| compound | symmetry | case | method | remark | result |
|---|---|---|---|---|---|
| Ba2IrO6 | Fm-3m | +1.5% (110) biaxial strain | DFT-r2SCAN | doubtful | smallest first-neighbour distance of oxygen 1.864 Å |
| PbTi3O7 | P21/m | - | DFT-r2SCAN | - | smallest first-neighbour distance of oxygen 1.771 Å; longest O bond length in the first coordination shell 2.288 Å |
| SiGe5O12 | Cm | - | DFT-r2SCAN | - | smallest first-neighbour distance of oxygen 1.609 Å; longest O bond length in the first coordination shell 1.760 Å |
| monoclinic BaBiO3 | C2/m | - | DFT-HSE06 | - | smallest first-neighbour distance of oxygen 2.108 Å; longest O bond length in the first coordination shell 2.312 Å |
| y-Y2Si2O7 | - | - | DFT-r2SCAN | - | smallest first-neighbour distance of oxygen 1.607 Å; longest O bond length in the first coordination shell 1.679 Å |
| CuGeO3 | P21/c | - | DFT-r2SCAN | - | smallest first-neighbour distance of oxygen 1.790 Å; longest O bond length in the first coordination shell 2.099 Å |
| delafossite CuInO2 | - | uniaxially strained by -1.5% along [1-100] | DFT-PBEsol | doubtful | smallest first-neighbour distance of oxygen 1.825 Å; longest O bond length in the first coordination shell 1.825 Å |
| SrMgO4 | C2 | - | DFT-HSE06 | - | smallest first-neighbour distance of oxygen 1.475 Å; longest O bond length in the first coordination shell 1.475 Å |